Calculated properties

bare W(110), reaction ZrCp(NMe2)3 → C11H22N3Zr* + H* (by C-H scission; ZrCp(NMe2)3 = (cyclopentadienyl)tris(dimethylamido)zirconium), 1.13 nm² cell, gas at 10 Pa
functional: transition-state theory on optB88-vdW//r2SCAN+rVV10
remark: r2SCAN+rVV10 missed its lab check on sticking probabilities; crowded by its periodic images; the adsorbed molecule has a nearly broken bond
Arrhenius activation energy at 250 °C, relative to the adsorbed state: 0.57 eV
log10 of the rate constant from the adsorbed state in s⁻¹ at 250 °C: 5.4